Calculated properties

Formula & Symmetry & Functional & Incompressibility [GPa] \\
\hline
SnGeSb2S5 & R3m & r2SCAN+rVV10 & 29 \\
Ga4TeS3H4 & P1 & rVV10 & 17 \\
marcasite-type nickel diantimonide & - & r2SCAN meta-GGA & 96 \\
MgCeCo2P2 & P-3m1 & SevenNet-l3i5 (machine-learned potential) & 131 \\
Hf2ZrTa3Cr6 & Cmmm & PET-OMat-S (machine-learned potential) & 143 \\
Pb7Si & R3m & DFT-LDA & 38 \\
NbIrSi & F-43m & PET-OMAD-S (machine-learned potential) & 178 \\
La2OS2 & Ibam & MACE-MPA-0 (machine-learned potential) & 80 \\